compound	symmetry	case	expt.	theory	remark	result
TaLaO<sub>4</sub>	I-4m2, #119	under uniaxial strain of +1% in the [110] direction, other dimensions fixed	-	PBEsol	-	mean distance to the nearest neighbour 2.040 Å; shortest distance from O to its first shell of neighbours 1.973 Å; longest distance from O to its first shell of neighbours 2.033 Å
Ru3Co2Ni	P-3m1	on the lattice of Fe3Co2Ni	-	PBE	-	mean distance to the nearest neighbour 2.378 Å; mean distance from the Ru site to its 8 nearest neighbours 2.490 Å
TaC	P-6m2, #187	in the unit cell of MoC	-	PBEsol	-	mean distance to the nearest neighbour 2.181 Å; mean distance from the Ta site to its 6 nearest neighbours 2.181 Å
TiZrPb<sub>2</sub>O<sub>6</sub>	Pmm2, #25	under uniaxial strain of -4.5% in the [010] direction, other dimensions fixed	-	PBEsol	-	mean distance to the nearest neighbour 2.020 Å; shortest distance from Zr to its first shell of neighbours 1.961 Å; longest distance from Zr to its first shell of neighbours 2.303 Å
ZnCdS<sub>2</sub>	P-4m2, #115	under uniaxial strain of +2% in the [110] direction, other dimensions fixed	-	LDA	-	mean distance to the nearest neighbour 2.374 Å; shortest distance from Cd to its first shell of neighbours 2.500 Å; longest distance from Cd to its first shell of neighbours 2.500 Å
Sn<sub>2</sub>GeSi<sub>3</sub>N<sub>8</sub>	Pm, #6	-3% biaxial strain in (001), no Poisson relaxation	-	PBEsol	-	mean distance to the nearest neighbour 1.773 Å; shortest distance from Sn to its first shell of neighbours 1.953 Å; longest distance from Sn to its first shell of neighbours 2.078 Å
Pd<sub>5</sub>B	I4/mmm, #139	under uniaxial strain of +2.4% in the [110] direction, other dimensions fixed	-	PBE	-	mean distance to the nearest neighbour 2.265 Å; shortest distance from B to its first shell of neighbours 1.978 Å; longest distance from B to its first shell of neighbours 2.254 Å
Mn<sub>2</sub>BiScO<sub>6</sub>	R3, #146	under uniaxial strain of +3.6% in the [0001] direction, other dimensions fixed	-	PBEsol	-	mean distance to the nearest neighbour 2.030 Å; shortest distance from Sc to its first shell of neighbours 2.126 Å; longest distance from Sc to its first shell of neighbours 2.167 Å
GaIn<sub>2</sub>P<sub>3</sub>	Imm2, #44	under uniaxial strain of +1.5% in the [100] direction, other dimensions fixed	-	LDA	-	mean distance to the nearest neighbour 2.413 Å; shortest distance from P to its first shell of neighbours 2.343 Å; longest distance from P to its first shell of neighbours 2.534 Å
zinc-blende HgSe	F-43m, #216	-	a = 6.084 Å (zincblende, 298 K)	LDA	-	mean distance to the nearest neighbour 2.629 Å; lattice constant a 6.072 Å; mean distance from the Se site to its 4 nearest neighbours 2.629 Å
HfSi<sub>2</sub>N<sub>4</sub>	Imma, #74	in the unit cell of GeSi<sub>2</sub>N<sub>4</sub>	-	r²SCAN	-	mean distance to the nearest neighbour 1.785 Å; mean distance from the Hf site to its 6 nearest neighbours 2.040 Å
NbGaS<sub>4</sub>	-	nanosheet	-	PBE	-	mean distance to the nearest neighbour 2.473 Å; height between the outermost atoms 3.150 Å; lattice constant a 3.457 Å; lattice constant b 5.755 Å; mean distance from the Ga site to its 6 nearest neighbours 2.535 Å
AlIn<sub>3</sub>P<sub>3</sub>As	P3m1, #156	in the unit cell of Ga<sub>3</sub>AlP<sub>3</sub>As	-	PBEsol	-	mean distance to the nearest neighbour 2.354 Å; mean distance from the In site to its 4 nearest neighbours 2.416 Å
V<sub>2</sub>CO<sub>2</sub>	-	nanosheet	-	PBEsol	-	mean distance to the nearest neighbour 1.957 Å; height between the outermost atoms 4.382 Å; lattice constant a 2.864 Å; mean distance from the V site to its 6 nearest neighbours 1.985 Å
Zn<sub>5</sub>HgS<sub>4</sub>Se<sub>2</sub>	Cm, #8	+1.5% biaxial strain in (001), no Poisson relaxation	-	r²SCAN	-	mean distance to the nearest neighbour 2.397 Å; shortest distance from Hg to its first shell of neighbours 2.544 Å; longest distance from Hg to its first shell of neighbours 2.644 Å
ScY	R-3m	on the lattice of CeY	-	PBE	-	mean distance to the nearest neighbour 3.511 Å; mean distance from the Sc site to its 12 nearest neighbours 3.521 Å
BN	-	nanosheet, uniaxially strained by -1.2% along a shortest lattice vector	-	PBE	-	mean distance to the nearest neighbour 1.440 Å; height between the outermost atoms 0.000 Å; shortest distance from B to its first shell of neighbours 1.440 Å; longest distance from B to its first shell of neighbours 1.449 Å; transverse strain in the plane 0.272 %
Hg<sub>3</sub>S<sub>2</sub>Se	I-4m2, #119	in the unit cell of Cd<sub>3</sub>S<sub>2</sub>Se	-	PBEsol	-	mean distance to the nearest neighbour 2.548 Å; mean distance from the Hg site to its 4 nearest neighbours 2.563 Å
Zn<sub>2</sub>Ge<sub>3</sub>Pb<sub>3</sub>O<sub>8</sub>	P4mm, #99	in the unit cell of Zn<sub>2</sub>Ge<sub>3</sub>Sn<sub>3</sub>O<sub>8</sub>	-	rev-vdW-DF2	-	mean distance to the nearest neighbour 2.107 Å; mean distance from the Pb site to its 4 nearest neighbours 2.303 Å
2H-NbLiS<sub>2</sub>	P6<sub>3</sub>/mmc, #194	under uniaxial strain of -3.6% in the [11-20] direction, other dimensions fixed	-	PBEsol	-	mean distance to the nearest neighbour 2.463 Å; shortest distance from S to its first shell of neighbours 2.453 Å; longest distance from S to its first shell of neighbours 2.512 Å
W3GeSi5	Fmm2	-3% uniaxial strain along [001], other dimensions held	-	r²SCAN	-	mean distance to the nearest neighbour 2.529 Å; shortest distance from Si to its first shell of neighbours 2.514 Å; longest distance from Si to its first shell of neighbours 2.647 Å
La<sub>2</sub>O<sub>2</sub>S	P-3m1, #164	in the unit cell of Ho<sub>2</sub>O<sub>2</sub>S	-	PBEsol	-	mean distance to the nearest neighbour 2.364 Å; mean distance from the La site to its 4 nearest neighbours 2.273 Å
zinc-blende InP	F-43m, #216	under uniaxial strain of +1.5% in the [110] direction, other dimensions fixed	-	r²SCAN	-	mean distance to the nearest neighbour 2.565 Å; shortest distance from P to its first shell of neighbours 2.565 Å; longest distance from P to its first shell of neighbours 2.575 Å
Zn<sub>2</sub>VLa	P4/mmm, #123	in the unit cell of LaMnZn<sub>2</sub>	-	PBEsol	-	mean distance to the nearest neighbour 2.768 Å; mean distance from the V site to its 8 nearest neighbours 2.627 Å
ZrSi<sub>5</sub>C<sub>6</sub>	P3m1, #156	in the unit cell of TiSi<sub>5</sub>C<sub>6</sub>	-	r²SCAN	-	mean distance to the nearest neighbour 1.881 Å; mean distance from the Zr site to its 4 nearest neighbours 2.095 Å
Ge<sub>3</sub>Si<sub>3</sub>N<sub>8</sub>	R3, #146	-3.6% biaxial strain in (0001), no Poisson relaxation	-	PBEsol	-	mean distance to the nearest neighbour 1.736 Å; shortest distance from N to its first shell of neighbours 1.708 Å; longest distance from N to its first shell of neighbours 1.830 Å
Sn<sub>2</sub>HfS<sub>5</sub>Se	-	nanosheet, ε<sub>biax</sub> = -1.2% in plane	-	PBEsol	-	mean distance to the nearest neighbour 2.543 Å; height between the outermost atoms 3.128 Å; shortest distance from Sn to its first shell of neighbours 2.535 Å; longest distance from Sn to its first shell of neighbours 2.653 Å
Bi<sub>3</sub>SbTe<sub>6</sub>	-	nanosheet, uniaxially strained by +2% along a shortest lattice vector	-	r²SCAN	doubtful: the cell may not be fully relaxed	mean distance to the nearest neighbour 3.065 Å; shortest distance from Te to its first shell of neighbours 2.945 Å; longest distance from Te to its first shell of neighbours 3.302 Å
TaNbS8	P422	+2.4% shear strain between [100] and [001]	-	r²SCAN	-	mean distance to the nearest neighbour 2.243 Å; shortest distance from Nb to its first shell of neighbours 2.553 Å; longest distance from Nb to its first shell of neighbours 2.586 Å
PbAg<sub>2</sub>GeSe<sub>4</sub>	I-4, #82	under uniaxial strain of +2% in the [110] direction, other dimensions fixed	-	PBE	-	mean distance to the nearest neighbour 2.568 Å; shortest distance from Ag to its first shell of neighbours 2.690 Å; longest distance from Ag to its first shell of neighbours 2.778 Å
MnTe	-	nanosheet	-	PBEsol	-	mean distance to the nearest neighbour 2.533 Å; height between the outermost atoms 3.511 Å; lattice constant a 3.652 Å; mean distance from the Mn site to its 8 nearest neighbours 2.558 Å
Ba2HfZrO6	P4/mmm	+2.25% uniaxial strain along [001], other dimensions held	-	PBEsol	-	mean distance to the nearest neighbour 2.265 Å; shortest distance from Hf to its first shell of neighbours 2.086 Å; longest distance from Hf to its first shell of neighbours 2.116 Å